Task: estimate the r²SCAN+rVV10 result for CuN3 (I41/amd).
Answer: percent expansion of the a axis for 1% volume expansion 0.55 and percent change in lattice parameter c per 1% change in volume -0.09

Task: estimate the r²SCAN+rVV10 result for Cu<sub>2</sub>Al<sub>2</sub>Te<sub>3</sub>Se (C2) (remark: without LO-TO splitting).
Answer: maximum zone-center phonon frequency (no LO-TO splitting) 343 cm-1

Task: estimate the r²SCAN+rVV10 result for YI3 (R-3) (at 300 K).
Answer: median velocity of phonons carrying heat along the worst-conducting direction 0.81 km s⁻¹ and median heat-carrier lifetime in the least thermally conductive direction 13 ps

Q: What does r²SCAN + spin-orbit coupling give for holes in T2-MgAl2C2 (P-3m1)?
A: The maximum S²σ/τ at 300 K is 21 ×10¹⁰ W/(m K² s), the maximum S²σ/τ at 600 K is 38 ×10¹⁰ W/(m K² s) and the maximum S²σ/τ at 900 K is 59 ×10¹⁰ W/(m K² s).

Task: estimate the r²SCAN+rVV10 result for InTe (R3m).
Answer: percent expansion of the a axis for 1% volume expansion 0.19 and percent change in lattice parameter c per 1% change in volume 0.61

Q: What does r2SCAN give for RhNbO4 (I41md) (at 600 K)?
A: The phonon frequency at 50% of cumulative κ<sub>lat</sub> (grain size 100 nm) is 114 cm-1 and the phonon frequency at 90% of cumulative κ<sub>lat</sub> (grain size 100 nm) is 275 cm-1.

Task: estimate the r²SCAN + spin-orbit coupling result for positive charge carriers (holes) in AgCNH<sub>2</sub>S<sub>2</sub> (I-42d).
Answer: maximum S²σ/τ at 300 K 18 ×10¹⁰ W/(m K² s), maximum S²σ/τ at 600 K 27 ×10¹⁰ W/(m K² s) and maximum S²σ/τ at 900 K 29 ×10¹⁰ W/(m K² s)

Q: What does r2SCAN give for barium digermanate (Cmce) (at 600 K)?
A: The κ<sub>lat</sub> is 2.5 W/(m K), the κ<sub>L</sub> (isotopically pure) is 2.6 W/(m K), the κ<sub>lat</sub> (grain size 100 nm) is 2.1 W/(m K), the phonon thermal diffusivity is 0.82 mm²/s, the C<sub>V</sub> per unit volume is 3.10 MJ/(m³ K) and the mode-heat-capacity-weighted average anharmonic linewidth as a percentage of frequency is 3.8.

Task: estimate the r2SCAN result for Hf<sub>2</sub>C (Fd-3m).
Answer: free-carrier plasma frequency 2.9 eV, ⟨v_F²⟩^(1/2) 0.38 ×10⁶ m/s, density of states at the Fermi level for both spins 0.35 per eV per atom, dimensionless electron–phonon coupling (EPC) strength λ 0.18, transport EPC parameter 0.25 and median phonon energy weighted by α_tr²F(ω)/ω 17 meV

Task: estimate the r2SCAN result for MgPd<sub>3</sub>O<sub>6</sub> (Cmmm).
Answer: calculated energy band gap 0.5 eV

Task: estimate the r2SCAN result for SrMg<sub>2</sub>Al<sub>2</sub>N<sub>4</sub> (Cm).
Answer: phonon cutoff frequency 815 cm-1, highest longitudinal-optic mode frequency at the Brillouin zone centre 815 cm-1, first moment of the normalized phonon density of states 417 cm-1, equivalent Debye temperature for the first phonon frequency moment 800 K, width of the largest phonon bandgap 0 cm-1 and ZPVE 77.6 meV per atom

Q: What does r2SCAN give for defect chalcopyrite CdGa2S4 (I-4) (at 300 K)?
A: The percentage ratio of third-order to harmonic forces under classical thermal sampling is 18, the four-phonon scattering as a percentage of all scattering of heat-carrying phonons is 11 and the wave-like tunneling share of κ<sub>L</sub> in percent is 1.